Computed values

r²SCAN predicts that oxygen interstitial close to the amorphous Al2O3/amorphous In3GaZn2O8 interface (site 2.8 Å into a-In3GaZn2O8 as measured from interface 1, bonding partners 1 In + 1 O + 1 Zn and 1 Al + 2 In + 1 Zn in charge states +2 and -2, respectively) (remark: one site in one model; shallow levels aren't counted; its depth differs with its charge) has a most stable defect charge state with the Fermi energy at the amorphous In3GaZn2O8 valence-band edge of 1 e and an equilibrium defect charge in the n-type limit, EF = EC of amorphous In3GaZn2O8 of -2 e.

HSE06 predicts that a single oxygen vacancy flanked by 2 N that substitute for 2 O, near the interface of amorphous HfO2 on amorphous In3GaZn2O8 (d_int = 0.1 Å (in a-HfO2, from interface #1)) (remark: one site in one model; shallow levels aren't counted; involves a charge at which two N have bonded as N2 or its anion; the defect moves or rebonds away from this site; includes a wider rearrangement of the stack) has a most stable defect charge state with the Fermi energy at the amorphous In3GaZn2O8 valence-band edge of 6 e.